First-principles data

Task: estimate the r2SCAN result for the Mg-Au-Al compound MgAuAl (space group F-43m, cubic).
Answer: optical transmission window width above the lowest-energy plasmon 0.00 eV, width of the hyperbolic energy window 0.00 eV, chroma C* 17, CIE L* 94, a* (+ red, − green) -5 and CIE 1976 colour parameter b* 16

Task: estimate the PBEsol result for Na5AgTe3 (space group I-4m2).
Answer: mass density 3.77 g/cm^3

Task: estimate the r²SCAN+rVV10 result for lutetium iridium silicide (Lu3Ir2Si3) (space group Cmcm, orthorhombic).
Answer: largest plasma energy ħω_p along any direction 2.80 eV and plasma frequency spread Δωp (max − min) 1.16 eV

Task: estimate the r2SCAN result for hafnium zirconium nitride (HfZrN2) (space group R-3m, rhombohedral).
Answer: minimum ħω_p over polarizations 7.17 eV, α_sol (flat surface) 12 %, Q_LSP (−ε′/ε″) at 633 nm 6.71, R(633 nm) 93 %, visible light transmittance of a film 10 nm thick 61 % and absolute reflectance anisotropy between polarizations at 633 nm 3 points